Si0.5Ge0.5(100), with OH on each dimer's Si and H on its Ge, on alternate sides of the row, MoCl5 adsorbed on a full inhibitor layer of (dimethylamino)trimethylsilane (bound by SiMe3(NMe2) + H* → SiC3H9* + C2H7N; 3.3 per nm²), 1.22 nm² cell
functional: transition-state theory on HSE06-D3(BJ)//r²SCAN+rVV10
remark: not checked against measurements; its electronic state is in doubt; one random arrangement of the alloy; with estimated vibrations
Arrhenius activation energy of molecular desorption (400 °C): 0.54 eV
log10 of the rate constant of molecular desorption in s⁻¹ (250 °C): 11.3
log10 of the rate constant of molecular desorption in s⁻¹ (400 °C): 12.5
log10 of the rate constant of molecular desorption in s⁻¹ (550 °C): 13.2

clean (110) facet of W, tris(tert-butoxy)(hydroxy)silane adsorbed on a full inhibitor layer of aniline (bound by aniline → C6H6N* + ½ H2; 2.7 per nm²), less one molecule per cell,, simulation cell cross-section 1.48 nm²
functional: transition-state theory on rev-vdW-DF2//r²SCAN+rVV10
remark: not checked against measurements; with estimated vibrations
Arrhenius activation energy of molecular desorption (250 °C): 1.22 eV
log10 of the rate constant of molecular desorption in s⁻¹ (150 °C): 5.1
log10 of the rate constant of molecular desorption in s⁻¹ (250 °C): 7.9
log10 of the rate constant of molecular desorption in s⁻¹ (350 °C): 9.7